Computed values

Compound; Functional; Remark; Result
cubic RbAu (110)/trigonal BeF₂ (101̄1); r2SCAN+rVV10; -; "ideal work of separation 0.63 J/m2; minimum interfacial distance 2.30 Å; interface dipole potential -1.52 eV"
CdS (101̄0) contacted by AuSn; r2SCAN with HSE06 band edges; this method failed its lab check; "electron Schottky barrier 0.32 eV; hole Schottky barrier 1.84 eV"
Ge (001) contacted by YC₂; r2SCAN with HSE06 band edges; this method failed its lab check; "electron Schottky barrier 0.69 eV; hole Schottky barrier -0.03 eV"
cubic TbMg (110) contact to tetragonal InGaSb₂ (100) [zincblende (110)]; r2SCAN+rVV10 with HSE06 band edges; "this method failed a lab check: a barrier's change between two metals on one substrate; 4f levels left out"; "electron Schottky barrier -0.14 eV; hole Schottky barrier 0.25 eV"
hexagonal Ti₂GaC (0001)/cubic Cu₃NbSe₄ (110); r2SCAN+rVV10; -; "minimum interfacial distance 2.46 Å; interface dipole potential -0.47 eV"
Pt(111) on CaTiO3(001) (orthorhombic perovskite structure); r2SCAN+rVV10 with HSE06 band edges; -; electron Schottky barrier 0.84 eV
hexagonal MnBi (101̄0)/cubic ZnTe (110); r2SCAN+rVV10; -; "minimum interfacial distance 2.72 Å; interface dipole potential -0.04 eV"
Mo₃Hf gate electrode on a-HfO₂; r2SCAN; a learned potential made the glass; "vacuum work function of the separated metal slab 3.724 eV; unrelaxed work of separation 3.367 J/m2"
Fm-3m PrH2(111) on P21/c LaVO4(010); r2SCAN+rVV10 with HSE06 band edges; "this method failed a lab check: a barrier's change between two metals on one substrate; 4f levels left out"; "electron Schottky barrier 0.59 eV; hole Schottky barrier 4.52 eV"
a-Be₀.₉Hf₀.₁O₁.₁/Si gate stack; dielectric-dependent PBE0; "a learned potential made the glass; this method failed its lab check"; calculated band-gap energy of the gate insulator 7.663 eV
cubic BAs (110)/orthorhombic SrCaSi (001); r2SCAN+rVV10 with HSE06 band edges; -; "band offset VBM(film) − VBM(substrate) -0.18 eV; band offset CBM(film) − CBM(substrate) 0.73 eV"
BeTe (001) contacted by ScB₂; r2SCAN with HSE06 band edges; this method failed its lab check; "electron Schottky barrier 0.70 eV; hole Schottky barrier 1.71 eV"
rhombohedral BaGeF₆ (011̄2)/cubic GaAs (110); r2SCAN+rVV10 with HSE06 band edges; -; "band offset VBM(film) − VBM(substrate) -5.96 eV; band offset CBM(film) − CBM(substrate) 1.29 eV"
orthorhombic MgB₄ (101)/rhombohedral RbTbSe₂ (101̄4); r2SCAN+rVV10 with HSE06 band edges; 4f levels left out; "band offset VBM(film) − VBM(substrate) 1.71 eV; band offset CBM(film) − CBM(substrate) -0.15 eV"
F-43m BeS(110) on F-43m CdSe(110); r2SCAN+rVV10 with HSE06 band edges; -; "band offset VBM(film) − VBM(substrate) -0.84 eV; band offset CBM(film) − CBM(substrate) 1.84 eV"
Au (111) bonded to HfO₂ (111) (baddeleyite type); r2SCAN+rVV10; -; interface distance d_int 2.11 Å